Re-In-Al compound ReInAl2 in I4/mmm
functional: r2SCAN
DOS within ~0.2 eV of EF: 0.382 states/eV per atom
mean Fermi velocity ⟨vF⟩: 4.213 10⁵ m/s